Calculated properties

With PET-OMat-S (machine-learned potential), we obtain for the (11-20) surface of CoAuSi4 (R-3m) (7.8 Å film) an E_surf of 0.97 J m⁻². Calculations on orthorhombic InGaAlAs3(100) surface (No. 44) (d_slab = 6.2 Å) with PBE yield an E_surf of 0.60 J m⁻². Experiment gives SiO2 (amorphous) a mean surface energy of 0.26 J/m² (296 K, total surface energy (enthalpy), heat of solution). With PBEsol, we obtain for orthorhombic silica(100) surface (No. 33) (d_slab = 5.1 Å) (remark: doubtful: it includes the strain energy of another functional's geometry) an E_surf of 0.70 J m⁻². With PBE, we obtain for orthorhombic PdNiSi2(010) surface (No. 26) (d_slab = 5.9 Å) an E_surf of 1.67 J m⁻². With PBE, we obtain for tetragonal RhCu2(001) surface (No. 139) (d_slab = 21.8 Å) an E_surf of 1.53 J m⁻². Calculations on tetragonal ZrNi4As2(001) surface (No. 136) (d_slab = 9.3 Å) with PET-OMat-S (machine-learned potential) yield an E_surf of 1.60 J m⁻². With PET-OMAD-S+D3(BJ) (machine-learned potential), we obtain for rhombohedral ordered Mg0.5Zn0.5Se(11-20) surface (No. 160) (d_slab = 12.4 Å) an E_surf of 0.65 J m⁻². With SevenNet-0 (machine-learned potential), we obtain for hexagonal HfMoN2(11-20) surface (No. 187) (d_slab = 3.6 Å) (remark: doubtful) an E_surf of 1.02 J m⁻². Calculations on orthorhombic ordered Ta0.5Nb0.5N(100) surface (No. 44) (d_slab = 7.2 Å) with PBE (remark: doubtful: it includes the strain energy of another functional's geometry) yield an E_surf of 3.25 J m⁻². With vdW-DF-C09, we obtain for orthorhombic tantala(010) surface (No. 59) (d_slab = 19.5 Å) (remark: doubtful: it includes the strain energy of another functional's geometry) an E_surf of 0.98 J m⁻². Calculations on the (110) surface of CuScSe2 (I-42d) (6.0 Å film) with PBEsol yield an E_surf of 0.38 J m⁻². As measured, Nb (Im-3m) has a mean surface energy of 2.1 J/m² (high temperature, printed temperature unit doubtful). Calculations on niobium(001) surface (d_slab = 19.6 Å) with MS2 (remark: doubtful: it includes the strain energy of another functional's geometry) yield an E_surf of 2.66 J m⁻². Calculations on 4H-zinc sulphide(11-20) surface (d_slab = 3.8 Å) with PBEsol yield an E_surf of 0.42 J m⁻². With PBEsol, we obtain for tetragonal ThPt2Si2(100) surface (No. 129) (d_slab = 6.4 Å) an E_surf of 1.70 J m⁻². In experiments on ZrO2 (monoclinic, P21/c), the mean surface energy is 1.9 J/m² (surface enthalpy, derived from experimental data). With LDA, we obtain for the (010) surface of monoclinic ZrO2 (P21/c) (7.9 Å film) (remark: doubtful: it includes the strain energy of another functional's geometry) an E_surf of 2.63 J m⁻². Calculations on tetragonal CaFe2PAs(100) surface (No. 107) (d_slab = 7.7 Å) with MACE-MPA-0 (machine-learned potential) yield an E_surf of 1.47 J m⁻². Calculations on the (100) surface of TaW (Cmmm) (8.0 Å film) with PET-OMat-S (machine-learned potential) yield an E_surf of 3.27 J m⁻². With LDA, we obtain for orthorhombic Ga2AlAs3(010) surface (No. 36) (d_slab = 10.4 Å) (remark: doubtful: it includes the strain energy of another functional's geometry) an E_surf of 0.69 J m⁻². Calculations on rhombohedral Nb2CN(11-20) surface (No. 166) (d_slab = 6.3 Å) with PBE (remark: doubtful: it includes the strain energy of another functional's geometry) yield an E_surf of 2.62 J m⁻². With PET-OMAD-S+D3(BJ) (machine-learned potential), we obtain for monoclinic Bi3SbSe2Te4(010) surface (No. 8) (d_slab = 6.4 Å) an E_surf of 0.79 J m⁻². With PBEsol, we obtain for tetragonal niobium phosphide(110) surface (No. 109) (d_slab = 8.3 Å) (remark: doubtful: it includes the strain energy of another functional's geometry) an E_surf of 2.49 J m⁻². With LDA, we obtain for the (100) facet of lautite (CuAsS) (d_slab = 5.6 Å) an E_surf of 0.62 J m⁻². With EAM (force field), we obtain for the (010) surface of Fe6Co5Ni (Cmmm) (5.9 Å film) an E_surf of 1.74 J m⁻². Calculations on the (110) surface of IrSn4 (Ccce) (5.6 Å film) with PET-OMat-S (machine-learned potential) yield an E_surf of 0.47 J m⁻². Calculations on trigonal TaWMo(11-20) surface (No. 156) (d_slab = 4.5 Å) with PBEsol (remark: doubtful: it includes the strain energy of another functional's geometry) yield an E_surf of 3.13 J m⁻². With PBEsol, we obtain for antiferrodistortive STO(100) surface (d_slab = 8.2 Å) an E_surf of 1.15 J m⁻². Calculations on γ-MoNi3(100) surface (d_slab = 8.3 Å) with EAM (force field) yield an E_surf of 1.69 J m⁻². With PBE+D3, we obtain for trigonal InAl2N3(11-20) surface (No. 156) (d_slab = 6.5 Å) (remark: doubtful: it includes the strain energy of another functional's geometry) an E_surf of 1.90 J m⁻². With r²SCAN, we obtain for the (001) surface of NiFe (Pmma) (17.2 Å film) an E_surf of 2.10 J m⁻². With PBE+D3(BJ), we obtain for zinc-blende cadmium sulphide(110) surface (No. 216) (d_slab = 16.8 Å) (remark: doubtful: it includes the strain energy of another functional's geometry) an E_surf of 0.54 J m⁻². In the lab, Ag (Fm-3m) shows a mean surface energy of 1.1 J/m². With PET-OMAD-S (machine-learned potential), we obtain for silver(001) surface (d_slab = 16.0 Å) an E_surf of 1.16 J m⁻². With PBEsol+D3(BJ), we obtain for cadmium telluride(110) surface (d_slab = 4.7 Å) (remark: doubtful: it includes the strain energy of another functional's geometry) an E_surf of 0.44 J m⁻².